| compound | symmetry | case | functional | average volume per atom [Å3/atom] |
|---|---|---|---|---|
| ordered GaTe₀.₂₅Se₀.₅S₀.₂₅ | #8 | - | SevenNet-0+D3(BJ) (machine-learned potential) | 25.2 |
| HfZn3Ga3 | R-3m | - | PET-MAD-S 1.6 (machine-learned potential) | 17.8 |
| TiNbAu | #129 | [100] axis strained uniaxially by +2.4% | MACE-MPA-0 (machine-learned potential) | 17.6 |
| MnCo4Ga3 | R-3m | -3.6% biaxial strain in the (0001) plane | SevenNet-0 (machine-learned potential) | 11.4 |
| Sc2AlN3 | Immm | - | PBEsol | 10.3 |
| W₃S₈O | #65 | - | HSE06 | 26.0 |
| Hf₃ZrCN₃ | #25 | - | PBEsol | 11.7 |
| Ga₄NP₂As | #121 | - | r2SCAN | 18.1 |